DFT results

When Al2PAs (R3m) (-1% uniaxial strain along [1-100]) is calculated with GFN1-xTB (tight binding), the energy relative to the unstrained cell is 0.616 meV/atom and the uniaxial stress, positive in tension is -0.913 GPa.
We ran WC on Sc$_2$BiAlO$_6$ (scandium bismuth aluminum oxide) (No. 146) (+2% [0001] uniaxial strain, lateral dimensions fixed) and found that its energy relative to the unstrained cell is 3.237 meV/atom and its uniaxial stress, positive in tension is 4.251 GPa.
When ordered W$_{0.5}$Mo$_{0.5}$Ge$_{0.5}$Si$_{1.5}$ (No. 38) (uniaxially strained by +1% along [100]) is calculated with GGA-PBE, the energy relative to the unstrained cell is 1.671 meV/atom and the uniaxial stress, positive in tension is 3.902 GPa.
We ran GFN1-xTB (tight binding) on Pb$_6$SSe$_3$Te$_2$ (No. 6) (uniaxially strained by -3% along [001]) and found that its energy relative to the unstrained cell is 3.285 meV/atom and its uniaxial stress, positive in tension is -1.297 GPa.